Formula & Symmetry & Theory & Result \\
\hline
LaYGa$_2$O$_6$ & No. 26 & r²SCAN & electron effective mass along c 0.43 m_e; a-axis electron effective mass 0.56 m_e; conduction-band effective mass along b 0.58 m_e \\
CuAuI$_2$ & No. 6 & r2SCAN+rVV10 & m$_e$* (11° from [101]) 0.59 m_e; electron effective mass perpendicular to that direction 0.20 m_e \\